Formula	Space group	System	Method	Result
WTe2	-	sheet	PBEsol	average electron effective mass 0.31 m₀
Pt3Ni3GeSi2	P-6	-	PET-OMat-S (machine-learned potential)	V/N 13 Å^3/atom